the reaction SeH(NiPr2)(g) + e⁻ → SeH⁻(g) + NiPr2(g) was studied in PBE0-D3(BJ)//ωB97X-D3(BJ) (remark: not checked against measurements), where its Eth (thermochemical, 0 K) equals -0.20 eV.
the gas-phase dissociative ionization e⁻ + La(NEtMe)2(OH) → La(NEtMe)2 + OH⁺ + 2 e⁻ was studied in B2GP-PLYP-D3(BJ)//ωB97X-D3(BJ) (remark: not checked against measurements), where its Eth (thermochemical, 0 K) equals 18.16 eV.
Within B2GP-PLYP-D3(BJ)//ωB97X-D3(BJ), the gas-phase ion-pair formation e⁻ + Mg(EtCp)F → Mg(EtCp)⁺ + F⁻ + e⁻ (remark: not checked against measurements) is found to have an Eth (thermochemical, 0 K) of 9.14 eV.
the gas-phase dissociative electron attachment e⁻ + Ru(CO)2(tBu-dad) → Ru(CO)2 + tBu-dad⁻ (tBu-dad: 1,4-di-tert-butyl-1,4-diazabutadiene) was studied in B2GP-PLYP-D3(BJ)//ωB97X-D3(BJ) (remark: not checked against measurements; a ground state's spin is unsure), where its Eth (thermochemical, 0 K) equals 2.66 eV.